Simulation summary

At the GGA-PBEsol level, rhombohedral Ni3N (space group R-3c) shows a modulus of rigidity (G) of 79 GPa and a Young's modulus of 209 GPa.
According to r2SCAN, from the optical spectrum, tetragonal CaLaO2 (space group I41/amd) has a free-carrier plasma energy of 4.83 eV.
At the r²SCAN level, orthorhombic RbBa3O2 (space group Cmcm) shows an optical transmission window width above the lowest-energy plasmon of 2.00 eV, an energy width of the hyperbolic regime of 0.00 eV, a chroma in the L*a*b* color space of 53, a color coordinate L* of 52, a CIE a* of 22 and a CIE 1976 colour parameter b* of 49.
According to r²SCAN, LuOSe (space group C2/m) (temperature: 300) has a r2SCAN Boltzmann-transport lattice thermal conductivity κl along the best-conducting direction at 300 K of 9.42 W m-1 K-1, an average LTC at 300 K excluding isotope scattering, from r2SCAN Boltzmann transport calculations of 8.63 W m-1 K-1, a fractional four-phonon contribution to the inverse lifetime of heat-carrying phonons at 300 K from Boltzmann transport theory at the r2SCAN level of 5.8 %, a mean free path above which phonons carry half of the heat at 300 K (Boltzmann transport, r²SCAN) of 26.8 nm, a κL along a at 300 K (BTE, r2SCAN) of 9.38 W m-1 K-1 and a κL along b at 300 K (r2SCAN, phonon BTE) of 8.44 W m-1 K-1.
At the r²SCAN level, trigonal Li8ZrW6N12 (space group P-31m) shows a density of 9.37 g/cm3, an E_hull (compound itself excluded from the hull) of 6 meV per atom and a cohesive energy Ec of 5.49 eV/atom.
At the GGA-PBEsol level, RaThHg2Pb2 (space group P-6m2) shows an Allen–Dynes logarithmic average frequency of 6.9 meV and a λ⟨ω²⟩ of 7 meV².
At the r²SCAN level, tetragonal Sc2WO6 (space group P42/mnm) shows a κL along a at 300 K (BTE, r2SCAN) of 10.43 W m-1 K-1, a κL along b at 300 K (r2SCAN, phonon BTE) of 10.43 W m-1 K-1, a c-axis lattice thermal conductivity at 300 K from the Boltzmann transport equation with r2SCAN of 9.58 W m-1 K-1, a mean free path above which phonons carry half of the heat at 300 K (Boltzmann transport, r²SCAN) of 51.5 nm, an average LTC at 300 K excluding isotope scattering, from r2SCAN Boltzmann transport calculations of 10.19 W m-1 K-1 and a fractional four-phonon contribution to the inverse lifetime of heat-carrying phonons at 300 K from Boltzmann transport theory at the r2SCAN level of 7.1 %.
At the r2SCAN+rVV10 level, Pb3GeTe3S (space group R3m) shows a total magnetic moment per atom of 0.0 μ_B/atom.